MnFeNi2 in Pmmm; GGA-PBE; magnetization M 1.9 μB per atom
PtFe3, slab model of the (111) surface, about 8 Å thick, with Ni for the outermost Pt; GGA-PBEsol; magnetization M 2.1 μB per atom